First-principles data

Task: estimate the r2SCAN+SOC result for LaZnPS (R-3m).
Answer: electron effective mass 0.21 electron masses

Q: What does DFT-PBEsol give for HgZn3SSe3 (Cm)?
A: The electron effective mass is 0.06 electron masses.